First-principles data

wurtzite Al₀.₆₇Sc₀.₃₃N(0001) thin-film capacitor with its top and bottom Mo(110) electrodes shorted together, 8 cation planes thick, ordered alloy with zigzag chains of the rarer cation, bcc Mo strained to fit the film, abrupt single-domain model, with 1/3 N added for each outermost cation at its top interface, polarized away from the top interface
functional: TASK on r²SCAN+rVV10 geometries
remark: not checked against measurements; an electrode reconstructed
shift of the top interface's electron barrier from the stoichiometric interface's: 0.15 eV

V_As–2F complex near the Al₂O₃/cation-terminated In₀.₅Ga₀.₅As(001) interface, distance into In₀.₅Ga₀.₅As from interface 1: 2.0 Å (upper cation-terminated (001) face of In₀.₅Ga₀.₅As, Al₂O₃ overlayer)
functional: r²SCAN
remark: one site in one model; one charge is only metastable; the same calculation in HSE06 missed its lab check
transition level above valence band of In0.5Ga0.5As (+1/0): 0.89 eV
transition level above valence band of In0.5Ga0.5As (+1/-1): 0.53 eV

non-crystalline In-Zn oxide of metal composition In:Zn = 2:1, Zn atom (bonded to 4 O; 3.38 Å from the defect) at interstitial H (charge -1; as a hydroxyl; nearest metals In at 2.2 Å, In at 2.5 Å, Zn at 2.5 Å, In at 2.9 Å and Zn at 3.2 Å)
functional: HSE06 on r²SCAN geometries
remark: such values missed their lab check; a learned potential made the glass; it may ionize in a larger cell; metals trap two of the electrons, and in HSE06 such forms are almost never as stable as charge +1
quadrupole coupling C_Q of ⁶⁷Zn: 21.7 MHz

tungsten carbide [P-6m2], structure type WC, [0001] tensile test at a constant 4 GPa confining pressure, otherwise relaxed, stress and strain zeroed after hydrostatic loading
functional: r²SCAN
remark: past the first instability in r2SCAN
transverse strain (along [2-1-10], at 15% tensile strain): -2.2 %
transverse strain (along [2-1-10], at 17.5% tensile strain): -2.5 %
transverse strain (along [2-1-10], at 20% tensile strain): -2.8 %
transverse strain (along [2-1-10], at 22.5% tensile strain): -3.2 %
transverse strain (along [2-1-10], at 25% tensile strain): -3.7 %
transverse strain (along [2-1-10], at 27.5% tensile strain): -4.1 %

amorphous InGaZnO4 of low density (4.75 g/cm³), O atom (neighbours Ga at 1.89 Å (which has 4 O), Ga at 1.91 Å (4 O), Zn at 1.95 Å (4 O); 2.12 Å from the defect) at an O vacancy (charge +2; the missing O was bonded to 2 In and 1 Ga; nearest metals Ga at 2.0 Å, In at 2.4 Å, Zn at 2.8 Å, Ga at 2.8 Å and In at 2.8 Å)
functional: r²SCAN with half a core hole
remark: such values missed their lab check; a learned potential made the glass; includes a lasting rearrangement of the glass
shift of the onset of the O K-edge absorption (relative to the same atom without the defect): 0.07 eV
shift of the centroid of the O K-edge absorption (relative to the same atom without the defect): -0.10 eV

aqueous-phase B–O hydrolysis of the borosilicate glass model B(OH)₂–OSi(OH)₃ with H₃O⁺ as the acid, 6 additional explicit H₂O, etchant at 1 mol L⁻¹, alternative pathway (associative) rather than the lowest found
functional: ωB97M-V/C-PCM//B3LYP-D4
remark: this method missed its lab check; probably too high, as the hydronium must stay beside the bond
Gibbs energy barrier at 25 °C (largest rise from the reactants or any minimum reached first): 64.5 kJ/mol

ditungsten nitride [I4₁/amd], substitutional Ca on the W site (CaW)
functional: optB86b-vdW on r²SCAN geometries
remark: not checked against measurements; the host's order may not be its lowest
solution energy (against bulk Ca and bulk W): -0.71 eV

rhombohedral LaAlO3 [R-3c], Mg on Al's site, net spin 2 μB at charge +1 and 1 μB at charge 0
functional: DD-r²SCAN
transition level above valence band (+1/0): 0.64 eV
transition level below conduction band (+1/0): 5.61 eV

interstitial H close to the a-SiO₂/(010)-oriented β-Ga₂O₃ interface, depth of 3.4 Å in amorphous SiO₂ from interface 1, 1 O neighbor(s) in charge state +1, 1 Si neighbor(s) in charge state -1
functional: TASK
remark: one site in one model; shallow levels aren't counted; its depth differs with its charge
stable charge with the Fermi level at the VBM of β-Ga2O3: 1 e
stable charge with the Fermi level at the CBM of β-Ga2O3: -1 e

lone niobium adatom on monolayer WS₂, unreacted on the surface
functional: HSE06+D3(BJ)//r²SCAN+rVV10
remark: the same calculation in r2SCAN+rVV10 missed its lab check; the intact adatom is only metastable
binding energy against the free atom (positive if bound): 2.28 eV

reaction Ru(C6H6)(chd)* → Ru(cyclo[CH2CHCHCHCHCH])(C6H6)* + H* on Ru(10-15) precovered with 5.9 NH per nm², 1.69 nm² cell, chd: 1,3-cyclohexadiene
functional: rev-vdW-DF2
remark: this method missed its lab check on clean surfaces' barriers; the layer rearranges into a higher form than its reference, and a lower one may exist; the barrier may be far too high, as the path may not begin at the reactant's lowest pose; the search may have missed a lower arrangement of the layer; DFT didn't follow the whole path
activation barrier from the adsorbed reactant: 0.94 eV

a-InGaZnO (In:Ga:Zn = 1:2:1), O atom (bonded to 3 In and 1 Ga; 3.92 Å from the defect) at an O vacancy holding one H (charge -1; as H on metal; the missing O was bonded to 1 In, 1 Ga and 1 Zn; nearest metals In at 1.6 Å, Zn at 1.9 Å, Ga at 2.1 Å, Ga at 3.1 Å and Ga at 3.3 Å)
functional: HSE06 on r²SCAN geometries
remark: such values missed their lab check; a learned potential made the glass; it may ionize in a larger cell; metals trap two of the electrons, and in HSE06 such forms are almost never as stable as charge +1; includes a lasting rearrangement of the glass; the sign means little, as η is near 1
quadrupole coupling C_Q of ¹⁷O: -2.96 MHz

gas-phase oxidative addition of CH₃CH₂I to MoBr₄ to form Mo(C₂H₅)Br₄I
functional: PBE0-D3(BJ)//ωB97X-D3(BJ) (ωB97X-V for some structures)
remark: the same calculation in ωB97M-V missed its lab check on activation energies; spin-contaminated; backside and radical paths weren't searched
activation enthalpy at 298 K (from separated reactants, singlet path): 143.0 kJ/mol

freestanding (110)-oriented tetragonal ZrO₂ (P42/nmc) thin film with a thickness of 2 cation layers, planes indexed in a 3.6 Å × 3.6 Å × 5.2 Å cell, no surface passivation, after in-plane cell relaxation, using pre-relaxation areas
functional: r²SCAN+rVV10
remark: not checked against measurements; the film left that phase as it relaxed, and what it became depends on the search
mean cation Bader charge in cation layer 1 (counted from the surface, mean of both faces): 2.61 e

Mg5/Pt(111), most stable configuration found, no reaction with the surface
functional: GGA-PBEsol
remark: the same calculation in r2SCAN+rVV10 missed its lab check
binding energy per atom against isolated adatoms (positive if bound): -0.26 eV
energy to detach one atom as an isolated adatom: -0.39 eV
energy per atom relative to the bulk metal: -1.28 eV
binding energy per atom against free atoms (positive if bound): 3.00 eV
energy to split into adsorbed clusters of 3 and 2 atoms: -0.54 eV

a-InGaZnO (In:Ga:Zn = 5:1:6), O atom (bonded to 1 In and 2 Zn; 2.73 Å from the defect) at interstitial H (charge -1; as a hydroxyl; nearest metals Zn at 2.5 Å, Zn at 2.6 Å, Ga at 2.7 Å, In at 2.7 Å and In at 2.8 Å)
functional: LAK on r²SCAN geometries
remark: such values missed their lab check; a learned potential made the glass; it may ionize in a larger cell; metals trap two of the electrons, and in HSE06 such forms are almost never as stable as charge +1; includes a lasting rearrangement of the glass
quadrupole coupling C_Q of ¹⁷O: 4.05 MHz